Calculated properties

crystal & system & functional & remark & infrared intensity (per cell, summed over both in-plane directions) [km/mol] \\
\hline
α-cristobalite SiO2(101) with 4.9 single silanols per nm² & band of the symmetric C-H stretch of CH3 bonded to Si (3 modes per cell) at the reacting site before the step O-SiMe3* + AlCl3 → O-AlCl2* + SiMe3Cl (earlier: SiMe3(NMe2) binds at O-H and loses NMe2 as HNMe2), 1.6 nm² cell & GGA-PBEsol & not checked against measurements; rough, from few k-points & 7.0 \\